compound & symmetry & system & theory & remark & result \\
\hline
monoclinic HfO2 & P21/c & Sn on Hf's site, charge -2, no free-carrier scattering, 1e20 defects/cm³ & r²SCAN + T-matrix and Boltzmann transport & this method missed its lab check on dopants that give free carriers; the defect's scattering is probably a little low; the host's anharmonic force constants fit less well than usual & average rate of phonon scattering by defects at 1.5 THz 5.6 ns⁻¹; average rate of phonon scattering by defects at 2 THz 18 ns⁻¹; average rate of phonon scattering by defects at 3 THz 50 ns⁻¹; average rate of phonon scattering by defects at 4 THz 62 ns⁻¹; average rate of phonon scattering by defects at 6 THz 80 ns⁻¹; average rate of phonon scattering by defects at 8 THz 130 ns⁻¹ \\
Si(nPr)Cl3 adsorbed on amorphous SiO2 with 2.1 OSiMe3 and 2.1 OH per nm² & - & coverage 0.69 per nm², intact & r²SCAN+rVV10 & distant slab atoms move, so it may depend on the cell's size; one small patch, and a learned potential made the glass; the surface is metastable, as it has a lower form & net atoms-in-molecules (Bader) charge on the adsorbate 0.02 e; vacuum energy level shift on adsorption 0.06 eV \\
model 2 of the a-SiO$_2$/a-InGaZnO$_4$ interface with a nearby oxygen vacancy & - & 1.8 Å into the amorphous SiO2 from interface 2, at a site bonded to 1 In + 1 Si, Fermi level at the VBM of amorphous InGaZnO4, against O2 molecules & DFT-HSE06 & one site in one model; not checked against measurements & defect formation energy E$_f$ for q = +1 2.22 eV; defect formation energy E$_f$ for q = 0 4.42 eV \\
amorphous Si$_3$N$_4$, surface groups: 4.3 NH$_2$/nm² + 4.3 NH/nm² & - & bis(tert-butylimido)bis(dimethylamido)molybdenum adsorbed on a full inhibitor layer of acetic acid (bound by AcOH + NH2* → C2H3O2* + NH3; 4.3 per nm²), less one molecule per cell,, 1.16 nm² cell, gas at 10 Pa & transition-state theory on rev-vdW-DF2//r²SCAN+rVV10 & not checked against measurements; one patch of a glass that a learned potential made; the slab has a lower form; with estimated vibrations & log10 of the equilibrium fractional coverage of the molecular (non-dissociated) precursor state at 250 °C, ignoring its reactions -8.6 \\
adsorbate-free (111) surface of CoSi$_2$ with Si/Co/Si as its top three atomic layers & - & C atom (in CH3Zn; bonded to 3 H and Zn) of reacted ZnMe2 (split into CH3Zn (on Co) and CH3 (on Si)), coverage 0.91 per nm² & r²SCAN on r²SCAN+rVV10 geometries & other products may be lower & initial-state Bader charge of C (no core hole) -0.33 e; QTAIM charge of C in the presence of the core hole, including the hole's charge -1.17 e; Bader electrons gained by the adsorbate upon core-hole creation (overestimates the charge transfer) 0.55 \\
Pt_6 on clean distorted-cubic TaN(100) & - & lowest heaped or upright form & DFT-PBEsol & the thin slab's layers came apart, and that gain counts as binding; a soft, vacancy-free slab, unlike the real crystal & shortest intracluster Pt–Pt distance 2.58 Å; shortest adsorbate–Ta(surface) distance 2.42 Å; Q$_{Bader}$ of the cluster -2.77 e; sum of the Hirshfeld spin moments of the cluster atoms 0.0 Bohr magnetons; adhesion energy of the cluster to the support, without cluster relaxation energy (positive = attractive) 14.33 eV \\
silicon (Si) & - & substitutional In (InSi), charge 0, spin 1/2, about Cs symmetry, nucleus: Si with 4 Si at 2.35 to 2.36 Å, 6.14 Å from the atom with the most spin, mean of 2 alike & PBEsol on HSE06 geometries & the cell is far too small for this state & net unpaired spin inside the atomic Voronoi polyhedron 0.017 electrons \\
Ta at the Σ7 symmetric tilt grain boundary with [0001] tilt axis and (21-30) boundary plane in hcp Ru & - & substituting for Ru 2.7 Å from the boundary plane, one solute atom per 0.61 nm² & DFT-r2SCAN & this method missed its lab check & segregation energy from substitutional solution in bulk ruthenium (negative when the solute is bound) -0.59 eV \\
wurtzite Al0.75Sc0.25N with Mg on 12.5% of the cation sites and compensating vacancies on 4.17% of the N sites & - & stress-free, one quasi-random Al30Sc12Mg6N46 cell & DFT-r2SCAN & not checked against measurements & lattice parameter a 3.274 Å; lattice constant c 5.018 Å \\
the gas-phase dissociative electron attachment e⁻ + SnCl2(NH2) → SnCl2 + NH2⁻ & - & - & B2GP-PLYP-D3(BJ)//ωB97X-D3(BJ) & not checked against measurements & thermochemical threshold at 0 K 0.54 eV \\
clean TiN(100) & - & reaction [C4H9O3P]H* + MoOCl4 → [C4H9O3P]MoOCl3* + HCl at a full inhibitor layer of butylphosphonic acid (bound by BuPO3H2 → PC4H10O3* + ½ H2; 5.6 per nm²), less one molecule per cell,, 1.78 nm² cell & r²SCAN+rVV10 & not checked against measurements & transition-state level, with the zero of energy at the separated reactants -1.00 eV; reaction energy to the adsorbed products, relative to the separated reactants -2.16 eV; net reaction energy with reactants and products at infinite separation -1.68 eV \\
gaseous CuCp(SMe2) & - & name: (cyclopentadienyl)(dimethyl sulfide)copper & ωB97M-V//ωB97X-D3(BJ) & - & energy of the relaxed cation relative to the cation at the neutral geometry -0.13 eV \\
Y/F co-substituted polar orthorhombic HfO$_2$, Y at 6.25% of the cation sublattice and F at 3.12% of the anion sublattice & - & stress-free, one quasi-random Hf30Y2O62F2 cell, uniform polarization reversal with oxygen crossing the cation planes, through Pbcm & r²SCAN+rVV10 & not checked against measurements & polarisation switching barrier 159.9 meV per formula unit; E$_{reversed}$ − E$_{initial}$ (dopants fixed in place) -0.1 meV per formula unit; P$_{sp}$ (half the switching charge along c) 66.0 μC/cm2 \\
bare Cu(100) & - & ordered monolayer of the phosphonic acid C6H7O3P (R-PO(OH)2 → RPO3H* + ½ H2, R = phenyl), 3.94 molecules per nm², 2 per cell & rev-vdW-DF2 & not checked against measurements & monolayer formation energy per molecule from the uncoated substrate and the vapor (negative values favorable) -2.04 eV; monolayer formation energy per unit area from the uncoated surface and the gas (negative if favourable) -8.0 eV/nm²; bare-substrate work function 4.82 eV \\
Mo(110) (clean surface) & - & reaction [CHO2]* + MoCl5 → Cl* + [CHO2]MoCl4* at a full inhibitor layer of HCOOH (bound by HCOOH → CHO2* + ½ H2; 7.2 per nm²), 1.54 nm² cell, gas at 10 Pa & transition-state theory on optB88-vdW//r²SCAN+rVV10 & not checked against measurements; each molecule is taken to wait as the bound ion; from a constrained structure, not a true saddle; the adsorbed precursor is ionized, so this holds only at about one per cell; the constraint may raise the top; with estimated vibrations & Arrhenius activation energy referenced to the adsorbed state at 400 °C 1.12 eV; log10[k(400 °C)/s⁻¹] for the adsorbed precursor state reacting 3.6; log₁₀ of the forward reaction rate per surface site (s⁻¹) at 400 °C, back reaction ignored 1.8 \\
a-In-Ga-Zn-O (In:Ga:Zn = 2:1:1) containing an H_i defect & - & charge -1, with H bonded to Zn at 1.59 Å, Zn at 1.76 Å, and 2.56 Å from the nearest O & DFT-r2SCAN & a learned potential made the glass; this method's wavenumbers just missed their lab check & maximum harmonic vibrational wavenumber of H 1767 cm^-1; Bader charge of the hydrogen atom -0.42 e \\
Si0.5Ge0.5(100)-(2×1), with one H on each dimer atom & - & etch step (*Ge)2(*SiH)GeH + HF(g) + H2O(g) → (*Ge)2(*SiH)GeF + H2(g) + H2O(g) (HF replacing H, with H2O as the proton's relay), 1.22 nm² cell & RPBE//r²SCAN+rVV10 & not checked against measurements; one random arrangement of the alloy & ΔE$_{co}$-ads of the two molecules prior to reaction (negative means binding) 0.04 eV; reaction energy ΔE = E(separated products) − E(separated reactants) -0.32 eV; final-state energy before desorption, relative to the separated reactants -0.30 eV; total desorption energy of both gaseous products -0.01 eV \\
wurtzite AlN with Ca on 4.17% of the cation sites and V on 2.08% of the cation sites & - & stress-free, one quasi-random Al45Ca2VN48 cell & DFT (LDA) & not checked against measurements & lattice parameter a 3.118 Å; lattice constant c 4.967 Å \\
ruthenium aluminide (RuAl) & Pm-3m, #221 & random substitution of aluminum by molybdenum, 6.1 per 100 lattice sites, or 12% of the Al sites & r²SCAN on PBEsol geometries & - & approximate percentage of the projected density of states at E$_F$ on Ru atoms 97 %; approximate percentage of the projected density of states at E$_F$ on Al atoms 0.0 %; approximate percentage of the projected density of states at E$_F$ on Mo atoms 3 % \\
P6_3mc GaN & - & (0001) film at +3% biaxial strain & DFT-PBEsol & not checked against measurements & longitudinal acoustic velocity along c (open circuit) 7.58 km s⁻¹ \\
aqueous cleavage of the Sn-O bond of Sn(OH)3-OSn(OH)2CH3 (a cluster model of a tin-oxo resist) by F⁻ & - & 3 further explicit waters, etchant at 1 mol/L, a path on which the metal first binds the new group & PBE0-D3(BJ)/SMD//B3LYP-D4 & this method missed its lab check; the change with temperature is unreliable; the metal has fewer neighbors than in many solids, so may react far more easily than its film; the metal may hold too few waters; ωB97M-V's barriers on metals are below measured ones; forms with a further bridge, which can be much lower, were left out & log10 of the per-bond transition state theory rate in s⁻¹ at 80 °C in 1 M etchant 7.1 \\
the gas-phase protolysis Ru(EtCp)(dmpd) + HCOOH → Ru(EtCp)(HCOO) + Hdmpd & - & Hdmpd: 2,4-dimethyl-1,3-pentadiene, dmpd: 2,4-dimethylpentadienyl & PBE0-D3(BJ)//ωB97X-D3(BJ) & the same calculation in ωB97M-V missed its lab check on transition metals' reaction enthalpies & ΔH$_{rxn}$ at 298 K 122.0 kJ/mol \\
Si-N cleavage reaction in silicon nitride wet etching by aqueous OH⁻ (model cluster Si(NH$_2$)(OH)$_2$-N(SiH$_3$)$_2$) & - & 3 further explicit waters, etchant at 1 mol/L, associative path & LC-ωPBE-D3(BJ)/SMD//B3LYP-D4 & this method missed its lab check & reactant-complex free energy at 25 °C, referenced to the free reactants 2.3 kJ/mol; ΔG‡(TS1) vs. separated reactants (Si–O formation + H transfer, 25 °C) 48.5 kJ/mol; G(first intermediate, adduct) − G(separated reactants) at 25 °C 25.0 kJ/mol; Gibbs energy ΔG of transition state 2 (transfer of hydrogen) relative to the infinitely separated reactants at 25 °C 40.2 kJ/mol; G$_{rel}$ of intermediate 2 (adduct, 25 °C, reference: reactants at infinite separation) 23.8 kJ/mol; Gibbs free energy change for forming the third intermediate (adduct) from the isolated reactants at 25 °C 5.8 kJ/mol \\
acid hydrolysis of the Ga–Sb bond in the GaSb cluster model Ga(OH)$_2$(H$_2$O)-SbH$_2$ by aqueous H$_3$O⁺ & - & 3 further explicit waters, etchant at 1 mol/L, hydrolysis & ωB97M-V/SMD//B3LYP-D4 & this method missed its lab check; the metal has fewer neighbors than in many solids, so may react far more easily than its film; the metal may hold too few waters; ωB97M-V's barriers on metals are below measured ones & Gibbs free energy of activation ΔG‡ at 25 °C for the greatest climb from the reactants or any previously reached minimum 97.4 kJ/mol; log10 of the per-bond transition state theory rate in s⁻¹ at 25 °C in 1 M etchant -4.3 \\
the reaction Mo(C6H6)2(g) + 4 SiH3Cl(g) → MoSi2(s) + 2 C6H6(g) + 2 SiCl2(g) + 6 H2(g) & - & - & ωB97M-V with measured sublimation enthalpies and rev-vdW-DF2's formation energy of the solid & this method missed its lab check & ΔH_298K for the reaction -1.12 eV \\
a-InGaZnO (In:Ga:Zn = 3:1:2) & - & In atom (bonded to 5 O; 2.76 Å from the defect) at interstitial H (charge -1; as a hydroxyl; nearest metals Zn at 2.3 Å, Zn at 2.5 Å, In at 2.8 Å, In at 2.8 Å and Zn at 2.9 Å) & DFT-r2SCAN & such values missed their lab check, which had only other elements; a learned potential made the glass; it may ionize in a larger cell; metals trap two of the electrons, and in HSE06 such forms are almost never as stable as charge +1 & ¹¹⁵In NMR quadrupolar coupling parameter C_Q 181 MHz; EFG asymmetry parameter η 0.76 \\
reaction Co(CO)$_2$(NO)(N$_2$)(g) + e⁻ → Co(CO)$_2$(N$_2$)⁺(g) + NO⁻(g) + e⁻ & - & - & PBE0-D3(BJ)//ωB97X-D3(BJ) & not checked against measurements & thermochemical threshold at 0 K 8.49 eV \\
the gas-phase reaction VEt4 + NH3 → VEt3(NH2) + C2H6 & - & - & r²SCAN-D4//PBE0-D3(BJ) & not checked against measurements; the barrier from the reactants' complex may be much higher & ΔH‡ (298 K), one step, relative to separated reactants 58.3 kJ/mol \\
amorphous ternary oxide containing gallium and zinc in a mole ratio of 1 to 1 & - & Ga atom (bonded to 4 O; 3.30 Å from the defect) (the higher in shift of 2 such) at an O vacancy (charge 0; the missing O was bonded to 1 Ga and 3 Zn; nearest metals Zn at 1.5 Å, Ga at 1.7 Å, Zn at 1.8 Å, Zn at 2.5 Å and Ga at 3.3 Å) & DFT-r2SCAN & not checked against measurements; a learned potential made the glass; with the core hole its sign may differ & initial-state Ga 1s core-level shift (CLS) from the mean Ga binding energy in the defect-free film -0.40 eV; initial-state Ga 1s core-level shift (CLS) from the same atom's binding energy in the pristine structure -0.14 eV \\
product complex for the gas-phase abstraction reaction RuCl₄ + SiCl₃ → RuCl₃ + SiCl₄ & - & spin-1/2 state & ωB97M-V//ωB97X-D3(BJ) & not checked against measurements; a ground state's spin is unsure & enthalpy change from the free reactants at 298 K -232.2 kJ/mol \\
Ir & Fm-3m & Li migration by the vacancy mechanism, on Ir's site, paired with a vacancy of Ir & optB86b-vdW on r²SCAN geometries & not checked against measurements & migration energy for three-dimensional diffusion 2.30 eV; E$_{saddle}$,max (solute hops) − E$_{min}$ (solute–vacancy pair) 0.71 eV; solute–vacancy binding energy (positive = attractive) -0.08 eV \\
indium(III) arsenide (InAs) & F-43m, #216 & antiphase boundary with (110) as its boundary plane, after sliding sideways from the ideal structure, with 2×10²⁰ free holes per cm³ & HSE06 on r²SCAN geometries & not checked against measurements; the cell has little or no gap & planar fault energy 405 mJ/m² \\